Simulation summary

amorphous SiO2 with 4.1 OH per nm², reaction O-H* + Ru(C6H6)(chd) → O-Ru(C6H6)(chd·H)* (Ru(C6H6)(chd) = (benzene)(1,3-cyclohexadiene)ruthenium), 1.45 nm² cell / ωB97M-V//r2SCAN+rVV10 (remark: r2SCAN+rVV10 missed its lab check on barriers; a lower path may exist; one patch of a glass that a learned potential made; the slab has a lower form) / activation barrier relative to the adsorbed state 0.84 eV / ΔE‡ relative to the separated reactants -0.32 eV
dimer-reconstructed Si(100)-(2×1) surface with each dimer atom capped by one Cl, etch step (*Si)2(*SiCl)Si• + SF4(g) → (*Si)2(*SiCl)SiF + SF3(g) (the dangling bond taking F from SF4), periodic surface cell, 1.18 nm² in area / RPBE//r2SCAN+rVV10 (remark: r2SCAN+rVV10 missed its lab check on barriers; semilocal DFT tends to lower or remove radicals' barriers) / E$_a$ from the adsorbed state -0.15 eV / saddle-point energy relative to the separated reactants 0.42 eV / reverse reaction barrier with the products still adsorbed 2.01 eV / overall activation energy with desorption included, taken as the largest climb from any state to a later one 0.57 eV
Si0.5Ge0.5(100)-(2×1), with one H on each dimer atom, etch step (*Ge)SiH3 → *GeH + SiH2(g) (SiH2 leaving; once the site has reacted with 2 H2), at the Si that starts bonded to H at 1.48, H at 1.48, H at 1.49 and Ge at 2.39 Å, whose 1.48 Å bond breaks, whose 2.39 Å bond breaks, 1.22 nm² cell / HSE06-D3(BJ)//r2SCAN+rVV10 (remark: r2SCAN+rVV10 missed its lab check on barriers; a lower path may exist; may include the relief of strain in an etched pit; no saddle was found; one random arrangement of the alloy) / activation energy E$_a$ 3.02 eV
amorphous Si$_3$N$_4$, surface groups: 4.3 NH$_2$/nm² + 4.3 NH/nm², reaction N-H* + Hf(OiPr)4 → N-Hf(OiPr)3* + iPrOH (Hf(OiPr)4 = tetraisopropoxohafnium) at a full inhibitor layer of acetic acid (bound by AcOH + NH2* → C2H3O2* + NH3; 4.3 per nm²), 1.16 nm² of surface per supercell / r2SCAN+rVV10 (remark: not checked against measurements; crowded by its periodic images; its edge-sharing tetrahedra may be unusually reactive; one patch of a glass that a learned potential made; the slab has a lower form) / activation barrier relative to the adsorbed state 1.62 eV